{"formula": "gaseous Co(iPr-amd)2⁺", "case": "triplet, cation of: bis(N,N'-diisopropylacetamidinato)cobalt", "xc": "ωB97X-D3(BJ)", "minimum Co–N distance between central atom and ligand [Å]": 1.887, "longest Co(center)–N(ligand) distance [Å]": 1.899, "smallest angle between two Co–N bonds at the same Co atom [°]": 70, "∠(N–Co–N)_max [°]": 169}